According to rev-vdW-DF2, Cd replacing Al in MoSi2-type AlCr2 (1 out of 9) (remark: doubtful: it includes the strain energy of another functional's geometry) has a substitution energy of 1.96 eV.
According to PET-MAD-S 1.6 (machine-learned potential), tetragonal Zn4Cu4Hf [I4/mmm] (remark: doubtful: it relaxed to a cell whose proportions differ from the given one's by over 8%; without LO-TO splitting) has a top zone-centre optical mode of 204 cm-1.
At the r²SCAN-L level, the (010) surface of Mg2ZnO3 [Cmmm] (19.1 Å film) shows an ionisation energy of 4.39 eV.
At the DD-r²SCANH level, KMg4Sb3 [P4/mmm] shows a computed largest eigenvalue gap in the neighborhood of the Fermi level of 1.463 eV and a computed energy of the lowest unoccupied state relative to the highest occupied state of 1.463 eV.
According to PBEsol, tetragonal MgLiFrTe2 [I-4m2] has a Debye temperature from elastic wave velocities of 162.5 K.
At the r2SCAN level, rhombohedral InCdSbS [R3m] shows a lattice constant a of 4.436 Å and a cell parameter along the c axis of 21.45 Å.
At the AM05 level, a neutral C self-interstitial in hexagonal ScYCTe [P63mc] (32 atoms per supercell) shows a density of states within about 0.4 eV of the Fermi energy of 0.287 states/eV per atom.
According to r2SCAN, a neutral vacant Zr site in orthorhombic TiZr2HfSi8 [Amm2] (36-atom cell, chemical potentials of the pure elements) has an E_form of 3.83 eV.